Calculated properties

Task: estimate the phonons at Γ and the response to a field (r2SCAN+rVV10) result for Ag3P2Rb3 in R-3m.
Answer: static permittivity, as AMSET was given it 10.6 and polar phonon's effective energy 14 meV

Q: What does phonons at Γ and the response to a field (r2SCAN+rVV10) give for ordered Mg0.75Zn0.25O in Pm-3m?
A: The static permittivity, as AMSET was given it is 12.0 and the polar phonon's effective energy is 81 meV.

Task: estimate the phonons at Γ and the response to a field (r2SCAN) result for ScGa(BO3)2 in R-3.
Answer: static permittivity, as AMSET was given it 11.7 and polar phonon's effective energy 74 meV

Q: What does phonons at Γ and the response to a field (r2SCAN+rVV10) give for FNa3Te in Pm-3m (temperature: 900, bands: hse06, carriers: holes, doping: 19)?
A: The static permittivity, as AMSET was given it is 8.8 and the polar phonon's effective energy is 30 meV.

Task: estimate the phonons at Γ and the response to a field (r2SCAN+rVV10) result for Y2Se3 in Fddd.
Answer: static permittivity, as AMSET was given it 14.7 and polar phonon's effective energy 29 meV

Q: What does phonons at Γ and the response to a field (r2SCAN+rVV10) give for ordered Hg0.125Cd0.875Te in F-43m?
A: The static permittivity, as AMSET was given it is 11.7 and the polar phonon's effective energy is 17 meV.

Q: What does phonons at Γ and the response to a field (r2SCAN) give for hexagonal antiperovskite Ba3BiN?
A: The static permittivity, as AMSET was given it is 34.5 and the polar phonon's effective energy is 20 meV.

Task: estimate the phonons at Γ and the response to a field (r2SCAN) result for Ta2Ni3Se8 in Pbam.
Answer: static permittivity, as AMSET was given it 16.3 and polar phonon's effective energy 17 meV

Q: What does phonons at Γ and the response to a field (r2SCAN) give for Cu2HfS4Tl2 in C2/m?
A: The static permittivity, as AMSET was given it is 36.9 and the polar phonon's effective energy is 21 meV.

Task: estimate the phonons at Γ and the response to a field (r2SCAN+rVV10) result for Mg2HgZn2Se5 in I-4m2.
Answer: static permittivity, as AMSET was given it 10.6 and polar phonon's effective energy 18 meV

Q: What does phonons at Γ and the response to a field (r2SCAN) give for CaCu2O4 in I41/a?
A: The static permittivity, as AMSET was given it is 11.6 and the polar phonon's effective energy is 47 meV.

Task: estimate the phonons at Γ and the response to a field (r2SCAN+rVV10) result for Mg2CdZn2Se5 in Imm2.
Answer: static permittivity, as AMSET was given it 8.3 and polar phonon's effective energy 32 meV

Task: estimate the phonons at Γ and the response to a field (r2SCAN) result for ordered Mg0.5Cd0.5Se0.5S0.5 in P3m1.
Answer: static permittivity, as AMSET was given it 7.9 and polar phonon's effective energy 36 meV

Q: What does phonons at Γ and the response to a field (r2SCAN) give for anti-Ruddlesden–Popper Bi2Ca4O?
A: The static permittivity, as AMSET was given it is 32.3 and the polar phonon's effective energy is 25 meV.

Task: estimate the phonons at Γ and the response to a field (r2SCAN) result for CdCu2Se4Si in Pmn21.
Answer: static permittivity, as AMSET was given it 10.6 and polar phonon's effective energy 22 meV

Q: What does phonons at Γ and the response to a field (r2SCAN+rVV10) give for Cs2P2S6 in Immm?
A: The static permittivity, as AMSET was given it is 5.3 and the polar phonon's effective energy is 18 meV.

Q: What does phonons at Γ and the response to a field (r2SCAN+rVV10) give for ordered MgTe0.25Se0.75 in Pmn21 (temperature: 900, bands: hse06, carriers: electrons, doping: 19)?
A: The static permittivity, as AMSET was given it is 6.9 and the polar phonon's effective energy is 41 meV.

Q: What does phonons at Γ and the response to a field (r2SCAN+rVV10) give for SrAgTeF in P4/nmm?
A: The static permittivity, as AMSET was given it is 12.6 and the polar phonon's effective energy is 25 meV.

Q: What does phonons at Γ and the response to a field (r2SCAN+rVV10) give for MgO4Te in P2/c?
A: The static permittivity, as AMSET was given it is 9.6 and the polar phonon's effective energy is 73 meV.

Q: What does phonons at Γ and the response to a field (r2SCAN+rVV10) give for Bi2Sb2Te3Se3 in R3m?
A: The static permittivity, as AMSET was given it is 80.0 and the polar phonon's effective energy is 19 meV.

Task: estimate the phonons at Γ and the response to a field (r2SCAN+rVV10) result for Mg4Te3Se in P-4m2.
Answer: static permittivity, as AMSET was given it 7.2 and polar phonon's effective energy 38 meV

Q: What does phonons at Γ and the response to a field (r2SCAN) give for HgLi2SnTe4 in I-42m?
A: The static permittivity, as AMSET was given it is 12.7 and the polar phonon's effective energy is 12 meV.

Task: estimate the phonons at Γ and the response to a field (r2SCAN) result for Ga2O6Sr3 in I4/mmm.
Answer: static permittivity, as AMSET was given it 15.3 and polar phonon's effective energy 58 meV

Q: What does phonons at Γ and the response to a field (r2SCAN+rVV10) give for Al2MgN4Si in I-42m?
A: The static permittivity, as AMSET was given it is 8.0 and the polar phonon's effective energy is 110 meV.

Task: estimate the phonons at Γ and the response to a field (r2SCAN) result for ordered Mg0.5Zn0.5Te in P-4m2.
Answer: static permittivity, as AMSET was given it 8.9 and polar phonon's effective energy 28 meV

Task: estimate the phonons at Γ and the response to a field (r2SCAN) result for chalcopyrite As2SnZn in I-42d (temperature: 300, bands: hse06, carriers: electrons, doping: 19).
Answer: static permittivity, as AMSET was given it 16.2 and polar phonon's effective energy 30 meV

Q: What does phonons at Γ and the response to a field (r2SCAN+rVV10) give for Cu2ZnSiTe2Se2 in Fmm2?
A: The static permittivity, as AMSET was given it is 12.1 and the polar phonon's effective energy is 26 meV.

Task: estimate the phonons at Γ and the response to a field (r2SCAN+rVV10) result for ordered Mg0.75Hg0.25Te in R3m (temperature: 300, bands: hse06, carriers: electrons, doping: 19).
Answer: static permittivity, as AMSET was given it 9.9 and polar phonon's effective energy 18 meV

Task: estimate the phonons at Γ and the response to a field (r2SCAN+rVV10) result for ordered MgTe0.5Se0.5 in R3m.
Answer: static permittivity, as AMSET was given it 7.1 and polar phonon's effective energy 39 meV

Q: What does phonons at Γ and the response to a field (r2SCAN) give for ZrSnO3 in R3m (temperature: 900, bands: hse06, carriers: holes, doping: 19)?
A: The static permittivity, as AMSET was given it is 22.7 and the polar phonon's effective energy is 71 meV.

Task: estimate the phonons at Γ and the response to a field (r2SCAN+rVV10) result for GeTe4Zn2 in I-42m.
Answer: static permittivity, as AMSET was given it 11.7 and polar phonon's effective energy 21 meV

Task: estimate the phonons at Γ and the response to a field (r2SCAN+rVV10) result for AgCsTe2 in C2/m.
Answer: static permittivity, as AMSET was given it 11.6 and polar phonon's effective energy 10 meV